We ran r2SCAN on MoW3 in P4/mmm, No. 123 and found that its density of states within about 0.2 eV of the Fermi level is 0.442 states/eV per atom, its mean Fermi velocity is 5.909 10⁵ m/s, its Drude plasma energy (mean over directions) is 7.199 eV, its Drude plasma energy (in the basal plane) is 7.205 eV, its Drude plasma energy (along c) is 7.185 eV and its resistivity times mean free path, ρλ (mean over directions) is 8.857 10⁻¹⁶ Ω m².

We ran PBEsol on Al2In3P2Sb3 in R3m, No. 160 and found that its energy of formation is -0.10 eV/atom.

When HfTi2Zn3 in P4/mmm, No. 123 is calculated with PBEsol, the energy of formation is -0.21 eV/atom.

We ran PBEsol on Au10NbTa in C2/m, No. 12 and found that its bulk modulus is 182 GPa.